Simulation summary

Within optB88-vdW//rev-vdW-DF2, MoHO2Cl(ads) → MoO2Cl(ads) + H(ads) on the Mo(110) surface (remark: the same calculation in rev-vdW-DF2 missed its lab check; the barrier may be too low, as DFT didn't follow the whole path) is found to have an E_TS − E_IS, with the adsorbed reactant as initial state of 0.46 eV.

Within rev-vdW-DF2, the reaction CH2N* → HCN* + H* on Ni/Si-terminated NiSi(010) (axes b < a < c) (remark: this method missed its lab check) is found to have an E_TS − E_IS, with the adsorbed reactant as initial state of 1.05 eV.

Within RPBE//rev-vdW-DF2, Si3H8(ads) → SiH3SiH2SiH2(ads) + H(ads) on Si-terminated tetragonal MoSi2(112) (remark: the reactant is unbound in this method, so this means little) is found to have an E_TS − E_IS, with the adsorbed reactant as initial state of 0.46 eV.

the reaction CH2CNHC* → CH2CNC* + H* on Rh(111) was studied in rev-vdW-DF2 (remark: this method missed its lab check), where its E_TS − E_IS, with the adsorbed reactant as initial state equals 1.29 eV.

CHCCHCCHCHO(ads) → CHCCHCCHCO(ads) + H(ads) on the Ru(0001) surface was studied in RPBE//rev-vdW-DF2, where its E_TS − E_IS, with the adsorbed reactant as initial state equals 0.09 eV and its transition-state energy relative to the gas-phase reactant equals -4.12 eV.

CH3N(CH2)CH2O(ads) → CH3N(CH2)CHO(ads) + H(ads) on the Cu(111) surface was studied in r2SCAN+rVV10//rev-vdW-DF2 (remark: the same calculation in rev-vdW-DF2 missed its lab check), where its E_TS − E_IS, with the adsorbed reactant as initial state equals 0.67 eV.

CH3CHO(ads) → CH3CO(ads) + H(ads) on the Ir(211) surface was studied in rev-vdW-DF2 (remark: this method missed its lab check), where its E_TS − E_IS, with the adsorbed reactant as initial state equals 0.03 eV and its transition-state energy relative to the gas-phase reactant equals -1.63 eV.

Within rev-vdW-DF2, SiClOCH3(ads) → SiOCH3(ads) + Cl(ads) on Si-terminated NbSi2(10-12) (remark: this method missed its lab check) is found to have an E_TS − E_IS, with the adsorbed reactant as initial state of 0.47 eV.